Crystal & Space group & Method & r2SCAN+U frequency of the lowest zone-center optical mode (imaginary reported as negative) [1/cm] & Highest zone-centre mode frequency from r²SCAN+U, neglecting LO–TO splitting [1/cm] & min ω$_{ph}$(q) over cell-doubling q (r2SCAN+U, < 0 if imaginary) [1/cm] & Frequency of the most unstable phonon mode from r²SCAN+U (negative, or 0 if all modes are stable) [1/cm] & Phonon ω$_{max}$ (r2SCAN+U) [1/cm] & ⟨ω$_{ph}$⟩ (r2SCAN+U) [1/cm] \\
\hline
rhombohedral Al$_3$CrO$_6$ & R3, no. 146 & harmonic phonons (r2SCAN+U, with PBEsol+U's Born charges) & 291 & 741 & 196 & 0 & 831 & 480 \\